{"formula": "La₈PtGe₅", "sg": "I4̄, #82", "case": "In-on-Ge substitution (site 2 of 2), 1 out of 10", "xc": "r2SCAN+D3(BJ)-ATM", "calculated energy of the lowest unoccupied state relative to the highest occupied state [eV]": 0.000}
{"formula": "CaAgBi", "sg": "Cmc2₁, #36", "case": "neutral Ag-site vacancy, 24-site supercell", "xc": "HSE06", "calculated energy of the lowest unoccupied state relative to the highest occupied state [eV]": 0.000}
{"formula": "Sn2Ge2S3Se5", "sg": "P3m1", "xc": "r2SCAN", "calculated energy of the lowest unoccupied state relative to the highest occupied state [eV]": 0.080}
{"formula": "stannite Cu₂HgSnTe₄", "case": "Ca-on-Cu substitution, 1 out of 8", "xc": "AM05", "calculated energy of the lowest unoccupied state relative to the highest occupied state [eV]": 0.000}
{"formula": "Ga₅SnP₂As₂Sb₂", "sg": "Cm, #8", "case": "dopants on mutually distant sites", "xc": "LDA", "calculated energy of the lowest unoccupied state relative to the highest occupied state [eV]": 0.000}
{"formula": "Sn₄GeS₄Se₆", "sg": "P1, #1", "case": "Ga-on-Sn substitution (site 4 of 4), 1 out of 8", "xc": "HSE06+D3(BJ)", "calculated energy of the lowest unoccupied state relative to the highest occupied state [eV]": 0.000}
{"formula": "Ga₅Al₂Sb₇", "sg": "I4̄m2, #119", "case": "Sn-on-Sb substitution (site 4 of 4), with 7.14% tin", "xc": "LDA", "calculated energy of the lowest unoccupied state relative to the highest occupied state [eV]": 0.000}
{"formula": "ZrSn₄S₂Se₈", "sg": "P3m1, #156", "case": "neutral Sn-site vacancy (site 3 of 4), 45-site supercell", "xc": "HISS", "remark": "doubtful: the result may owe much to the strain of another method's geometry", "calculated energy of the lowest unoccupied state relative to the highest occupied state [eV]": 0.040}
{"formula": "SnHfSi₂O₇", "sg": "C2, #5", "case": "B-on-Si substitution, with 16.7% boron", "xc": "r2SCAN0", "calculated energy of the lowest unoccupied state relative to the highest occupied state [eV]": 2.618, "M_tot per cell [Bohr magnetons]": 1, "largest atomic spin magnetic moment [Bohr magnetons]": 0.238}
{"formula": "potassium dihydrogen phosphate", "sg": "Fdd2, #43", "case": "Si-on-P substitution, 1 out of 4", "xc": "DD-RSH-CAM", "calculated energy of the lowest unoccupied state relative to the highest occupied state [eV]": 6.289, "M_tot per cell [Bohr magnetons]": 1, "largest atomic spin magnetic moment [Bohr magnetons]": 0.460}
{"formula": "Ga2Al4N3P3", "sg": "P3m1", "xc": "HSE06", "calculated energy of the lowest unoccupied state relative to the highest occupied state [eV]": 0.091}
{"formula": "KNaCdSnS4", "sg": "I-4", "case": "Au substituting for Cd, 1 in 4", "xc": "HSE06", "calculated energy of the lowest unoccupied state relative to the highest occupied state [eV]": 1.126, "M_tot per cell [Bohr magnetons]": 1, "largest atomic spin magnetic moment [Bohr magnetons]": 0.335}
{"formula": "SnGe12Si3", "sg": "P3m1", "xc": "HSE06", "calculated energy of the lowest unoccupied state relative to the highest occupied state [eV]": 0.124}
{"formula": "In₈PAs₆Sb", "sg": "Fmm2, #42", "case": "neutral P-on-In antisite defect (next to 4 As), 32-site supercell", "xc": "HSE06", "calculated energy of the lowest unoccupied state relative to the highest occupied state [eV]": 0.165, "M_tot per cell [Bohr magnetons]": 0.000, "largest atomic spin magnetic moment [Bohr magnetons]": 0.000}
{"formula": "2H-tin disulfide", "case": "Ca-on-Sn substitution, 1 out of 9", "xc": "HSE06+D3(BJ)", "calculated energy of the lowest unoccupied state relative to the highest occupied state [eV]": 0.000}
{"formula": "Si₈C₇Ge", "sg": "Amm2, #38", "case": "N-on-C substitution (site 1 of 4), 1 out of 14", "xc": "SCAN", "calculated energy of the lowest unoccupied state relative to the highest occupied state [eV]": 0.000}
{"formula": "YSeO₃F", "sg": "P2₁/c, #14", "case": "H-on-O substitution (3-fold site), 1 out of 12", "xc": "PBEsol", "calculated energy of the lowest unoccupied state relative to the highest occupied state [eV]": 0.390}
{"formula": "Ga₂AsSb", "sg": "Pmn2₁, #31", "case": "Zn-on-Ga substitution (site 3 of 4), 1 out of 16", "xc": "vdW-DF2", "calculated energy of the lowest unoccupied state relative to the highest occupied state [eV]": 0.000}
{"formula": "ZrSi2C3", "sg": "Pmm2", "case": "neutral C-on-Si antisite (site 3 of 3), 24-atom cell", "xc": "LDA", "calculated energy of the lowest unoccupied state relative to the highest occupied state [eV]": 0.000}
{"formula": "Bi₄V₂O₁₁", "sg": "P1̄, #2", "case": "W-on-vanadium substitution, 1 out of 4", "xc": "HSE06", "calculated energy of the lowest unoccupied state relative to the highest occupied state [eV]": 2.439, "M_tot per cell [Bohr magnetons]": 1}
{"formula": "zircon-type scandium vanadate", "sg": "I4₁/amd, #141", "case": "Fe-on-vanadium substitution, with 12.5% iron", "xc": "LDA", "calculated energy of the lowest unoccupied state relative to the highest occupied state [eV]": 0.378}
{"formula": "MgHgZnS₃", "sg": "C2, #5", "case": "Au-on-Hg substitution, 1 out of 5", "xc": "MN15", "calculated energy of the lowest unoccupied state relative to the highest occupied state [eV]": 2.380, "M_tot per cell [Bohr magnetons]": 1, "largest atomic spin magnetic moment [Bohr magnetons]": 0.327}
{"formula": "stannite copper cadmium tin selenide", "sg": "I4̄2m, #121", "case": "Ge-on-Sn substitution, 1 out of 4", "xc": "HISS+SOC", "calculated energy of the lowest unoccupied state relative to the highest occupied state [eV]": 0.971}
{"formula": "MgMnTeO6", "sg": "P312", "case": "neutral Te interstitial, 27-atom cell", "xc": "r2SCAN", "remark": "not the ground state", "calculated energy of the lowest unoccupied state relative to the highest occupied state [eV]": 0.194}